crystal; symmetry; case; theory; remark; result
the gas-phase dissociation TaF5(AsH3) → TaF4(AsH3) + F; -; -; B2GP-PLYP-D3(BJ)//ωB97X-D3(BJ); not checked against measurements; bond dissociation energy at 0 K 6.21 eV
pristine ruthenium (0001) substrate; -; "surface Ru atom (bonded to 9 Ru, and to F of the adsorbate; level with the adsorbate-free surface's top heavy atom; one of 9 alike) beside reacted SF6 (split into F3S (on Ru) and 3 × F (on Ru)), surface coverage 0.99 nm⁻²"; r²SCAN on r²SCAN+rVV10 geometries; other products may be lower; "ground-state Bader charge of Ru 0.15 e; q_Bader(Ru) with the core hole (hole charge included) -0.14 e; range of initial-state Ru 3d5/2 core-level shifts among like atoms (max − min) 0.05 eV"
Pca2₁ ZrO2 with 6.25% Ce on the cation sites; -; epitaxial constraint: polar phase (111), biaxial strain +3%, orientation of lowest energy for this phase, 1 SQS, Zr30Ce2O64; PBEsol; not checked against measurements; calculated E_gap (counting any defect levels) 2.04 eV
the gas-phase ion-pair formation e⁻ + InBr3(PMe3) → InBr2(PMe3)⁺ + Br⁻ + e⁻; -; -; B2GP-PLYP-D3(BJ)//ωB97X-D3(BJ); not checked against measurements; thermochemical reaction threshold ΔE(0 K) 6.49 eV
wurtzite AlN with In on 8.33% of the cation sites and Y on 8.33% of the cation sites; -; stress-free, one quasi-random Al40In4Y4N48 cell; r²SCAN+rVV10; -; longitudinal bulk acoustic wave velocity along the c axis, open circuit 9.45 km s⁻¹
α-calcium fluoride; -; interstitial H atom, charge +1, atom: F with 1 H at 1.13 Å, 1 F at 2.26 Å and 4 Ca at 2.51 to 2.55 Å, 1.1 Å from the defect; HSE06 ΔSCF on r²SCAN geometries; such values missed their lab check, which had only other elements; F 1s core-level shift (CLS) referenced to the ideal bulk crystal 2.83 eV
gas-phase oxidative addition Ir(MeCp) + Si2H6 → Ir(MeCp)(SiH3)2; -; -; PW6B95-D3(BJ)//ωB97X-D3(BJ); "the same calculation in ωB97M-V missed its lab check on transition metals' reaction enthalpies; strong spin-orbit coupling is left out"; 298 K reaction enthalpy -352.1 kJ mol⁻¹
amorphous In-Ga-Zn oxide (In:Ga:Zn = 1:2:1); -; "O atom (of a hydroxyl; neighbours Ga at 1.92 Å (which has 4 O), Ga at 1.99 Å (5 O); H at 0.981 Å; 0.98 Å from the defect) at interstitial H (charge +1; as a hydroxyl; nearest metals Ga at 2.4 Å, Ga at 2.4 Å, Ga at 2.7 Å, Ga at 2.8 Å and Ga at 3.2 Å), 1 eV broadening, energy scale calibrated to ZnO's measured peak"; r²SCAN with a full core hole; "such values missed their lab check; a learned potential made the glass; includes a lasting rearrangement of the glass"; "oxygen K-edge XAS onset (0.25 Mb cross-section threshold) 534.15 eV; O K-edge XAS centroid (528–548 eV) 539.72 eV; 1st peak energy in O K-XANES (of 2 peaks) 537.0 eV; energy of the 2nd of 2 maxima in the oxygen K-edge X-ray absorption spectrum 539.2 eV"
dissociative electron capture by gaseous GeF(NH2) to give Ge(NH2)⁻ and atomic fluorine; -; -; B2GP-PLYP-D3(BJ)//ωB97X-D3(BJ); not checked against measurements; thermochemical reaction threshold ΔE(0 K) 5.33 eV
α-quartz SiO2; P3221; C on Si's site, net spin 1 μB at charge +1 and 0 μB at charge 0; DD-r²SCAN; "one vibration describes it poorly; the carrier changes its orbital on the way; from an extrapolated curve; such barriers missed their lab check, and real ones can be far lower"; classical thermal barrier for hole capture from the 1D configuration-coordinate model, starting charge state 0 0.00 eV
B-doped layered hexagonal Al0.75Sc0.25N (8.33% of cation sites, layers held flat); -; epitaxially strained to the (0001) plane of the wurtzite phase at +3% biaxial strain, single Al32Sc12B4N48 SQS; r²SCAN+rVV10; -; "effective number of nearest neighbors of Al 4.1; mean bond length around Al 1.933 Å; effective number of nearest neighbors of B 2.9; mean bond length around B 1.550 Å; effective number of nearest neighbors of Sc 4.6; mean bond length around Sc 2.101 Å"
a Si dangling bond (backed by three O) near the interface of SiO2 on Si(001) (model 2); -; 2.6 Å into the amorphous SiO2 from interface 1, total charge 0, reaction: Si-H + H′2 → Si-H′ + HH′; HSE06; "one path at one site in one model; this method missed its lab check"; "initial-state energy EIS referenced to the isolated neutral passivated dangling bond and H2(g) 0.01 eV; TS energy vs. isolated neutral passivated site + H2(g) 2.80 eV; energy of the final state with respect to the neutral passivated site alone and a free H2 molecule 0.06 eV"
Al_Mo defect in an MIM stack of amorphous SiO2 between Mo(110) electrodes with an excess of 1.8 O/nm²; -; electrode termination layer at interface 1, bonded to 6 Mo and 2 O atoms, sheet density 8.9×10¹³/cm²; PBEsol; "one site in one model; includes a wider rearrangement of the stack; not checked against measurements"; formation energy at the electrode's Fermi level (against fcc Al and bcc Mo) -0.95 eV
polar orthorhombic (Pca21) ZrO2 with Mg on 3.12% of the cation sites and compensating vacancies on 1.56% of the O sites; -; (111) film at -2% biaxial strain, one quasi-random Zr31MgO63 cell, uniform polarization reversal through the tetragonal structure; r²SCAN+rVV10; "not checked against measurements; probably an upper bound"; energy barrier for polarization reversal 26.6 meV per formula unit
Cu2O(100) surface bearing 5.6 bridging OH groups per nm², representing the native oxide of copper; -; "reaction [C2H3O2]* + Ru(tmm)(CO)3 → [C2H3O2]Ru(tmm)(CO)2* + CO (Ru(tmm)(CO)3 = tricarbonyl(trimethylenemethane)ruthenium) at a full inhibitor layer of acetic acid (bound by AcOH + OH* → C2H3O2* + H2O; 5.6 per nm²), less one molecule per cell,, lateral cell area: 1.43 nm²"; rev-vdW-DF2//r²SCAN+rVV10; not checked against measurements; "energy change of reaction from isolated reactants to adsorbed products 1.04 eV; ΔEr for non-interacting reactants going to non-interacting products 1.12 eV"
initially bare Si0.5Ge0.5(100), with buckled dimers (p(2×2)), after adsorbing 9.8 F per nm²; -; removal of one surface atom as SiF4(g), lateral cell area of 1.23 nm²; HSE06//r²SCAN+rVV10; "not checked against measurements; a rebuilt layer, which a real surface needn't reach; an upper bound; one random arrangement of the alloy"; removal energy at the easiest site found, with any ligands taken from the surface 1.11 eV
α-Al2O3; R-3c; vacancy of O next to interstitial H, charge -1, C1 symmetry, local vibrational mode: the 3rd highest of 3; PBEsol at r²SCAN's lattice; -; ω_harm 941 cm⁻¹
gas-phase electron-impact dissociative ionization e + SiF3(NH3) → SiF2(NH3)⁺ + F + 2e; -; -; PBE0-D3(BJ)//ωB97X-D3(BJ); not checked against measurements; thermochemical reaction threshold ΔE(0 K) 12.15 eV
gas-phase ion-pair formation e⁻ + Si(NEtMe)(OMe)2 → Si(NEtMe)(OMe)⁺ + OCH3⁻ + e⁻; -; -; PBE0-D3(BJ)//ωB97X-D3(BJ); not checked against measurements; thermochemical reaction threshold ΔE(0 K) 9.07 eV
WCl6/anatase-TiO2(101), clean surface; -; coverage 0.86 per nm², reacted: split into WCl5 (on O and Ti) and Cl (on Ti), 1 W-Cl bond opened; rev-vdW-DF2//r²SCAN+rVV10; "not checked against measurements; other products may be lower"; reactive adsorption energy from the gas (negative if exothermic) -1.39 eV
interstitial Ca atom in organosilicate glass (SiCOH) with one methyl per three Si atoms; -; ensemble mean over amorphous models, lowest-energy site in each; DD-PBE0 on r²SCAN geometries; "not checked against measurements; the glass is a bond-switching model"; charge-state transition level (0/2+) referenced to the VBM 6.24 eV
a-InGaZnO4 (cooling rate 3 K/ps); -; "O atom (bonded to 1 In, 1 Ga and 1 Zn; 3.01 Å from the defect) at interstitial H (charge -1; as H on metal; nearest metals In at 1.7 Å, Zn at 2.5 Å, Ga at 2.7 Å, Ga at 2.7 Å and Ga at 3.6 Å)"; LAK on r²SCAN geometries; "such values missed their lab check; a learned potential made the glass; usually not the lowest form at this charge; includes a lasting rearrangement of the glass"; oxygen-17 quadrupolar coupling C_Q 3.44 MHz
germanium (Ge); -; substitutional Mo atom; HSE06; -; "d_min(Mo–Ge), q = 0 2.48 Å; Mo off-site displacement, q = 0 0.16 Å; d_min(Mo–Ge), q = -1 2.43 Å; Mo off-site displacement, q = -1 0.10 Å"
bare cubic TaN(100), distorted; -; "O atom (bonded to 2 Ta of the surface; one of 2 alike) of reacted O3 (split into 3 × O (on Ta)), coverage 0.65 per nm²"; r²SCAN ΔSCF on r²SCAN+rVV10 geometries; "not checked against measurements; the thin slab distorts; the surface is metastable, as it has a lower form; the slab is probably too thin, so it may be 0.4 eV off; other products may be lower"; "O 1s XPS BE shift (ref. O bonded to O in O3 gas, adsorbate-free surface WF added) -8.34 eV; O 1s BE shift due to initial-state effects (reference: O attached to one O in an isolated O3 molecule, after addition of the work function of the surface without adsorbate) -4.11 eV; ΔBE_final-state(O 1s) relative to O bonded to O in O3(g) after adding Φ of the adsorbate-free surface -4.23 eV"